{"formula": "tetragonal TlInTe2", "sg": "I4/mcm", "xc": "PBEsol", "ΔE_f [eV per atom]": -0.33}